First-principles data

a free-standing (001) film of 6 cation layers cut from antipolar orthorhombic (Pbca) HfO2, indexed on a 10.0 × 5.2 × 5.0 Å cell, at +1.5% biaxial strain, bare; one-shot HSE06 on r²SCAN+rVV10 orbitals and geometries (remark: not checked against measurements; the k-mesh can miss a band edge); mean IE of the two faces: 8.00 eV; E$_{ea}$ averaged over the two sides: 2.82 eV; theoretical E$_{g}$ (counting any surface states): 5.18 eV
freestanding (001)-oriented ZrO$_{2}$ thin film 6 cation layers thick, cut from the ferroelectric orthorhombic Pca2_1 phase, polar axis: c, substitution: O → 2 F, substitutions per face per cell: 1, cell area: 27 Å², face labels: by as-cut polarization; r²SCAN+rVV10 (remark: not checked against measurements; the film left that phase as it relaxed, and what it became depends on the search; the k-mesh can miss a band edge); ionization potential of the positively poled surface: 8.13 eV; ionization energy of the negative polar surface: 8.13 eV; electron affinity (EA) on the face with positive polarisation charge: 3.91 eV; electron affinity χ of the negatively poled surface: 3.91 eV; theoretical E$_{g}$ (counting any surface states): 4.23 eV
freestanding (001)-oriented Hf$_{0.5}$Zr$_{0.5}$O$_{2}$ thin film 6 cation layers thick, cut from the ferroelectric orthorhombic Pca2_1 phase, polar axis c, Hf and Zr in alternate planes, at -3% biaxial strain, bare, faces named by its polarization as cut; r²SCAN+rVV10 (remark: not checked against measurements; the film left that phase as it relaxed, and what it became depends on the search; the k-mesh can miss a band edge); ionization potential of the positively poled surface: 7.80 eV; ionization energy of the negative polar surface: 7.80 eV; electron affinity (EA) on the face with positive polarisation charge: 3.57 eV; electron affinity χ of the negatively poled surface: 3.57 eV; theoretical E$_{g}$ (counting any surface states): 4.23 eV